DFT results

When n-type conduction in ordered Mg0.5Zn0.5O (P3m1) is calculated with HSE06+SOC, the Seebeck coefficient at 900 K (doping 1e+18 per cm³) is -486 μV/K, the Seebeck coefficient at 900 K (doping 1e+19 per cm³) is -290 μV/K and the Seebeck coefficient at 900 K (doping 1e+20 per cm³) is -120 μV/K. When n-type conduction in YCuO3 (Pbcm) is calculated with r2SCAN+SOC (remark: The undoped crystal's own electrons and holes change the coefficient by 10 μV/K or more up to 10¹⁸ per cm³ at 900 K, and the second set's often at heavier doping and lower temperature too. Those values hang on the gap, and on giving electrons and holes the same relaxation time. r2SCAN usually makes a gap too narrow. HSE06 gives these bands a gap of 2.53 eV), the Seebeck coefficient at 900 K (doping 1e+18 per cm³) is -687 μV/K, the Seebeck coefficient at 900 K (doping 1e+19 per cm³) is -671 μV/K, the Seebeck coefficient at 900 K (doping 1e+20 per cm³) is -475 μV/K and the Seebeck coefficient at 900 K (doping 1e+21 per cm³) is -277 μV/K. We ran r2SCAN+SOC on holes in the valence band of Ba2Ag2SbP (P-6m2) (remark: The undoped crystal's own electrons and holes change the coefficient by 10 μV/K or more up to 10¹⁸ per cm³ at 300 K, up to 10¹⁹ at 600 K and up to 10²⁰ at 900 K, and the second set's often at heavier doping and lower temperature too. Those values hang on the gap, and on giving electrons and holes the same relaxation time. r2SCAN usually makes a gap too narrow. HSE06 gives these bands a gap of 0.38 eV) and found that its Seebeck coefficient at 900 K (doping 1e+18 per cm³) is 12 μV/K, its Seebeck coefficient at 900 K (doping 1e+19 per cm³) is 43 μV/K and its Seebeck coefficient at 900 K (doping 1e+20 per cm³) is 131 μV/K. When n-type conduction in Na2NiO2 (Cmc21) is calculated with r2SCAN+U+SOC, the Seebeck coefficient at 900 K (doping 1e+18 per cm³) is -865 μV/K, the Seebeck coefficient at 900 K (doping 1e+19 per cm³) is -666 μV/K, the Seebeck coefficient at 900 K (doping 1e+20 per cm³) is -468 μV/K and the Seebeck coefficient at 900 K (doping 1e+21 per cm³) is -269 μV/K. We ran HSE06+SOC on n-type conduction in Cd2B2O5 (P-1) and found that its Seebeck coefficient at 900 K (doping 1e+18 per cm³) is -533 μV/K, its Seebeck coefficient at 900 K (doping 1e+19 per cm³) is -336 μV/K and its Seebeck coefficient at 900 K (doping 1e+20 per cm³) is -155 μV/K. We ran r2SCAN+SOC on holes in the valence band of Ag2SiTe3 (Cc) (remark: The undoped crystal's own electrons and holes change the coefficient by 10 μV/K or more up to 10¹⁸ per cm³ at 600 K and up to 10¹⁹ at 900 K, and the second set's often at heavier doping and lower temperature too. Those values hang on the gap, and on giving electrons and holes the same relaxation time. r2SCAN usually makes a gap too narrow. HSE06 gives these bands a gap of 0.94 eV) and found that its Seebeck coefficient at 900 K (doping 1e+18 per cm³) is 38 μV/K, its Seebeck coefficient at 900 K (doping 1e+19 per cm³) is 424 μV/K, its Seebeck coefficient at 900 K (doping 1e+20 per cm³) is 273 μV/K and its Seebeck coefficient at 900 K (doping 1e+21 per cm³) is 110 μV/K. We ran r2SCAN+SOC on holes in chalcopyrite ZnGeSb2 (I-42d) (remark: The undoped crystal's own electrons and holes change the coefficient by 10 μV/K or more up to 10¹⁸ per cm³ at 300 K, up to 10¹⁹ at 600 K and up to 10²⁰ at 900 K, and the second set's often at heavier doping and lower temperature too. Those values, of which some even have their sign reversed, hang on the gap, and on giving electrons and holes the same relaxation time. r2SCAN usually makes a gap too narrow. HSE06 gives these bands a gap of 0.47 eV) and found that its Seebeck coefficient at 900 K (doping 1e+18 per cm³) is -92 μV/K, its Seebeck coefficient at 900 K (doping 1e+19 per cm³) is -26 μV/K and its Seebeck coefficient at 900 K (doping 1e+20 per cm³) is 154 μV/K. We ran r2SCAN+SOC on n-type conduction in MgAu2O4 (I41/a) and found that its Seebeck coefficient at 900 K (doping 1e+18 per cm³) is -800 μV/K, its Seebeck coefficient at 900 K (doping 1e+19 per cm³) is -604 μV/K, its Seebeck coefficient at 900 K (doping 1e+20 per cm³) is -406 μV/K and its Seebeck coefficient at 900 K (doping 1e+21 per cm³) is -207 μV/K. We ran HSE06+SOC on n-type conduction in K2(OH)Br (P21/m) and found that its Seebeck coefficient at 900 K (doping 1e+18 per cm³) is -527 μV/K, its Seebeck coefficient at 900 K (doping 1e+19 per cm³) is -330 μV/K and its Seebeck coefficient at 900 K (doping 1e+20 per cm³) is -150 μV/K. When holes in the valence band of ordered Hf0.75Ti0.25O2 (I-42m) is calculated with HSE06+SOC, the Seebeck coefficient at 900 K (doping 1e+18 per cm³) is 844 μV/K, the Seebeck coefficient at 900 K (doping 1e+19 per cm³) is 646 μV/K, the Seebeck coefficient at 900 K (doping 1e+20 per cm³) is 448 μV/K and the Seebeck coefficient at 900 K (doping 1e+21 per cm³) is 255 μV/K. We ran HSE06+SOC on holes in the valence band of KAuO2 (Pmmm) and found that its Seebeck coefficient at 900 K (doping 1e+18 per cm³) is 811 μV/K, its Seebeck coefficient at 900 K (doping 1e+19 per cm³) is 613 μV/K, its Seebeck coefficient at 900 K (doping 1e+20 per cm³) is 417 μV/K and its Seebeck coefficient at 900 K (doping 1e+21 per cm³) is 235 μV/K. We ran r2SCAN+SOC on holes in the valence band of YCuSnSeS2 (Cmcm) (remark: The undoped crystal's own electrons and holes change the coefficient by 10 μV/K or more up to 10¹⁸ per cm³ at 900 K, and the second set's often at heavier doping and lower temperature too. Those values hang on the gap, and on giving electrons and holes the same relaxation time. r2SCAN usually makes a gap too narrow. HSE06 gives these bands a gap of 1.69 eV) and found that its Seebeck coefficient at 900 K (doping 1e+18 per cm³) is 622 μV/K, its Seebeck coefficient at 900 K (doping 1e+19 per cm³) is 545 μV/K, its Seebeck coefficient at 900 K (doping 1e+20 per cm³) is 349 μV/K and its Seebeck coefficient at 900 K (doping 1e+21 per cm³) is 154 μV/K.